Simulation summary

| Formula | Space group | System | Theory | Calculated energy band gap [eV] |
|---|---|---|---|---|
| LaTeF | P63/mmc | on the lattice of LaSeF | rSCAN | 1.08 |
| monoclinic Cs<sub>2</sub>CaCd<sub>2</sub>S<sub>4</sub> | No. 12 | -2.4% strain applied along the [100] axis | DFT (PBEsol) | 1.95 |
| monoclinic Sr<sub>3</sub>CaSe<sub>8</sub> | No. 3 | +0.8% strain applied along the [001] axis | TPSSh | 1.35 |
| AgNi3AuSn | R3m | - | HSE06 hybrid DFT | 0.00 |
| tetragonal GaAlN<sub>2</sub> | No. 129 | under 2.5 GPa | r2SCAN meta-GGA | 2.72 |
| trigonal Yb<sub>2</sub>O<sub>2</sub>Se | No. 164 | - | r2SCAN meta-GGA | 0.00 |
| trigonal RbCsZn<sub>2</sub>As<sub>2</sub> | No. 164 | - | HSE06 hybrid DFT | 0.98 |
| rhombohedral Sn<sub>2</sub>ZrSe<sub>6</sub> | No. 148 | (0001) biaxial strain, ε = -2.4% | rVV10 | 0.00 |